## Mn2Pd4InP (R-3m)
PBEsol+DMFT results
largest lasting magnetic moment of any d shell in the paramagnetic regime: 3.977 μ_B
max. instantaneous d moment: 4.058 μ_B